With r²SCAN molecular dynamics, we obtain for the recoil ejection of Ga from the surface of GaN(0001), with three F for every four top Ga atoms (kick along the outward normal to the Ga atom, which has 3 Ga-N and 2 Ga-F bonds to the surface and lies 1.78 Å below the highest atom, 1.05 nm² cell at 0 K, one trajectory after a recoil of 15.05 eV) a force on Ga at 8.36 fs (positive back toward the surface) of 4.49 eV/Å, a force on Ga at 17.52 fs (positive back toward the surface) of 5.81 eV/Å, a force on Ga at 26.14 fs (positive back toward the surface) of 2.70 eV/Å, a force on Ga at 37.35 fs (positive back toward the surface) of 1.39 eV/Å, a force on Ga at 49.13 fs (positive back toward the surface) of 0.79 eV/Å and a force on Ga at 59.23 fs (positive back toward the surface) of 1.07 eV/Å.